DFT results

HSE06-D3(BJ)//r²SCAN+rVV10 gives the reaction Zr* + 4 F* + 2 H2(g) → Zr vacancy + ZrH2F2(g) + 2 HF(g) at a top Zr atom (originally bonded to 6 F) on ZrF<sub>4</sub> (amorphous) (periodic surface cell, 1.39 nm² in area) (remark: r2SCAN+rVV10 missed its lab check on which materials etch; one site of one small amorphous model) a ΔE<sub>overall</sub> per atom removed of 6.99 eV.
HSE06-D3(BJ)//r²SCAN+rVV10 predicts that the reaction Hf* + 4 F* + 2 H(Me2amd)(g) → Hf vacancy + HfF2(Me2amd)2(g) + 2 HF(g) (Me2amd = N,N'-dimethylacetamidinate) at a top Hf atom (originally bonded to 6 F) on HfF4(-111) (1.78 nm² cell) (remark: r2SCAN+rVV10 missed its lab check on which materials etch) has a ΔE<sub>overall</sub> per atom removed of 3.32 eV.
HSE06-D3(BJ)//r²SCAN+rVV10 predicts that the reaction Al* + 3 F* + HI(g) → Al vacancy + AlF2I(g) + HF(g) at a top Al atom (originally bonded to 6 F) on six-coordinate site of α-AlF<sub>3</sub>(01-12) (periodic surface cell, 1.92 nm² in area) (remark: r2SCAN+rVV10 missed its lab check on which materials etch) has a ΔE<sub>overall</sub> per atom removed of 5.52 eV.
RPBE//r²SCAN+rVV10 predicts that the reaction Ga* + 3 F* + 3 C2H6(g) → Ga(C2H5)3(g) + 3 HF(g) at the added Ga atom (originally bonded to 6 F) on GaF<sub>3</sub>(01-12) carrying one additional GaF<sub>3</sub> formula unit (periodic surface cell, 2.01 nm² in area) (remark: r2SCAN+rVV10 missed its lab check on which materials etch) has a ΔE<sub>overall</sub> per atom removed of 4.11 eV.